Calculations on Mg2PoTe in I-42d, tetragonal with r²SCAN+rVV10 yield a mean atomic volume of 34.8 Å³/atom.